First-principles data

bare monoclinic ZrO2(-111), etch step *ZrBr + HBr(g) → *ZrBr-Br + H (on 1 O), where Br is shared with Zr (HBr splitting its H-Br bond; once the site has reacted with 1 HBr), 1.33 nm² cell
functional: rev-vdW-DF2//r2SCAN+rVV10
remark: not checked against measurements; other bonds change too; the product isn't quite the equation's
reaction energy from the separated reactants to the product: -0.91 eV

HCHO* → CH2* + O* on Mo(110) already carrying 10.7 × 10¹⁴ F adatoms/cm², lateral cell area: 1.12 nm²
functional: r2SCAN+rVV10//rev-vdW-DF2
remark: not checked against measurements; the layer rearranges into a higher form than its reference, and a lower one may exist; the layer has a lower arrangement that the search missed
surface reaction energy ΔE, each adsorbate in its own cell: -1.71 eV

reaction Al(C2H5)2(Cp)* → Al(C2H5)2* + (Cp)* on Al/Cu-terminated θ-CuAl2(101)
functional: optB88-vdW//rev-vdW-DF2
remark: this method puts whole depositions too far uphill
surface reaction energy ΔE, each adsorbate in its own cell: -0.06 eV

the reaction SiBrCH3* → SiCH3* + Br* on Si/Ti-terminated C54-TiSi2(131) (axes a < b < c)
functional: optB88-vdW//rev-vdW-DF2
remark: not checked against measurements
surface reaction energy ΔE, each adsorbate in its own cell: -0.97 eV

bare In0.5Ga0.5As(110) slab, etch step Cl2(g) → Cl (on 1 As) + Cl (on 1 Ga) (Cl2 breaking its Cl-Cl bond), 1.46 nm² slab model
functional: RPBE//r2SCAN+rVV10
remark: not checked against measurements; the alloy is an ordered stand-in
reaction energy from separated reactants to product: -2.10 eV

the reaction PH2* → PH* + H* on Al/Cu-terminated η2-CuAl(001) (axes b < c < a)
functional: rev-vdW-DF2
remark: not checked against measurements
surface reaction energy ΔE, each adsorbate in its own cell: -0.03 eV

clean Si0.75Ge0.25(001)-(2×1), coherently strained to the Si lattice constant (−1.0%), reaction Bi (adatom) + Si (top layer) → Bi (top layer) + Si (adatom) (an adatom's exchange into the top layer), lateral cell area of 2.36 nm²
functional: r2SCAN+rVV10
remark: not checked against measurements; one random arrangement of the alloy
energy of the products relative to the reactants: -0.07 eV
ΔE to the best-site product found: -0.24 eV

the reaction Si3H8* → SiH3SiH2SiH2* + H* on Si-terminated Mo3Si(110) precovered with 14.8 F per nm², 1.35 nm² cell
functional: r2SCAN+rVV10//rev-vdW-DF2
remark: not checked against measurements; the surface itself rearranges; the layer rearranges into a lower form than its reference; it may split as it lands; the layer has a lower arrangement that the search missed; may include a further rebuilding of the surface
surface reaction energy ΔE, each adsorbate in its own cell: -0.58 eV

the reaction SiH3F* → SiH3* + F* on Ni/Si-terminated NiSi(010) (axes b < a < c)
functional: RPBE//rev-vdW-DF2
remark: not checked against measurements; a pose with a barely broken bond is lower
surface reaction energy ΔE, each adsorbate in its own cell: -0.43 eV

2×1 reconstruction of the clean Si(001) surface, reaction PH2C(CH3)3(g) → PHC(CH3)3* + H* (dissociative adsorption) at facing atoms of two dimer rows (bare Si and bare Si), lateral cell area of 2.36 nm²
functional: r2SCAN+rVV10
remark: not checked against measurements; a state with two lone dangling bonds may have a lower, spin-polarized form
reaction energy relative to the separated reactants: -2.28 eV

reaction between surface-bound TiF4 and Si that leaves TiF3 and SiF adsorbed on a Ti5Si3(0001) surface terminated by both silicon and titanium
functional: r2SCAN+rVV10//rev-vdW-DF2
remark: this method puts whole depositions too far uphill; run without spin, with rev-vdW-DF2's change with spin added; the program warned about an electronic state
surface reaction energy ΔE, each adsorbate in its own cell: 0.00 eV

chlorinated α-Al2O3 (0001) surface with 5.1 terminal Cl and 5.1 bridging OH groups per square nanometre, reaction O-H* + Hf(NEtMe)4 → O-Hf(NEtMe)3* + HNEtMe (first ligand exchange), lateral cell area of 1.37 nm²
functional: ωB97M-V//r2SCAN+rVV10
remark: not checked against measurements; other bonds change too
energy of reaction between isolated reactants and isolated products: 0.16 eV
energy of the adsorbed products relative to the separated reactants, before desorption: -0.65 eV
desorption energy of the gas-phase product: 0.82 eV

the reaction Ti(N(CH3)2)3Cp(NH)* → Ti(N(CH3)2)3(Cp)* + NH* on N/Ti-terminated TiN(100)
functional: r2SCAN+rVV10//rev-vdW-DF2
remark: this method puts whole depositions too far uphill
surface reaction energy ΔE, each adsorbate in its own cell: 0.70 eV

β-Si3N4(10-10) slab with 4.5 NH2 and 4.5 NH surface sites per nm², reaction N-H* + WF6 → N-WF5* + HF (first ligand exchange), lateral cell size 1.32 nm²
functional: r2SCAN+rVV10
remark: not checked against measurements; other bonds change too
E(separated products) − E(separated reactants): -0.76 eV
reaction energy ΔE_r before product desorption, referenced to the separated reactants: -1.38 eV
E_des of the gas-phase product: 0.62 eV

bare (001) face of tetragonal-phase SrTiO3, terminated by a SrO plane, etch step CHF3(g) → CHF2 (on 1 O and 2 Sr) + F (on 4 Sr and 1 Ti), with the surface's Ti-O, Sr-O and Sr-O parted (CHF3 breaking its C-F bond), A = 1.21 nm² per surface cell
functional: RPBE//r2SCAN+rVV10
remark: not checked against measurements
reaction energy from the separated reactants to the product: -2.73 eV

the reaction CHC(O)CC(O)O* → CHC(O)CCO* + O* on Ir(100)
functional: RPBE//rev-vdW-DF2
remark: not checked against measurements
surface reaction energy ΔE, each adsorbate in its own cell: 0.32 eV